DFT results

HfO2(001) (monoclinic, hydroxylated, bridging OH at 7.6 nm⁻²), F atom (bonded to C; F-C 1.34 Å; one of 3 alike) of intact adsorbed hexafluoroacetylacetone (enol), coverage 0.95 per nm²; r2SCAN on r2SCAN+rVV10 geometries (remark: at best metastable, as a reacted form is lower); net Bader charge of the fluorine atom in the ground state: -0.67 e; Q_Bader of F (final state, incl. core-hole charge): 0.07 e; core-hole-induced increase in the adsorbate's Bader electron count (overestimates CT): 0.14; range (max − min) of F 1s shifts over like atoms in the initial-state approximation: 0.06 eV